Computed values

amorphous SiO2 with 4.1 OH per nm², reaction [C2H2N3]* + Ru(tmm)(CO)3 → [C2H2N3]Ru(tmm)(CO)2* + CO (Ru(tmm)(CO)3 = tricarbonyl(trimethylenemethane)ruthenium) at a full inhibitor layer of 1,2,4-triazole (bound by triazole + OH* → C2H2N3* + H2O; 3.4 per nm²), 1.45 nm² cell by rev-vdW-DF2//r2SCAN+rVV10 (remark: not checked against measurements; an unconfirmed saddle; one patch of a glass that a learned potential made; the slab has a lower form) => transition-state energy relative to the separated reactants 1.27 eV, activation energy from the adsorbed state 1.78 eV